At the B3LYP level, the (010) surface of AlTaN2O (space group Cc) (12.2 Å film) shows a calculated band gap of 2.7 eV.
According to LDA, NbMoWReS8 (space group Pmm2) has a calculated band gap of 0.0 eV.
According to HSE06, an Al2AsSb(11-20) slab (space group #160) (12.7-Å-thick slab) has a calculated band gap of 1.4 eV.
According to HSE06, HfZrS6 (space group #6) has a calculated band gap of 1.9 eV.
According to PBEsol, NaLi3B4O8 (space group #1) has a calculated band gap of 4.8 eV.
At the HSE06 level, Nb3VC2 (space group P3m1) shows a calculated band gap of 0.0 eV.
As measured, bulk GaN (zincblende, F-43m) has a band gap of 3.23 eV (direct, modulated photoreflectance). According to HSE06@PBE, a zincblende gallium nitride(110) slab (space group #216) (6.4-Å-thick slab) has a calculated band gap of 2.8 eV.
At the PBEsol level, an IrNiGe2(010) slab (space group #11) (5.4-Å-thick slab) shows a calculated band gap of 0.0 eV.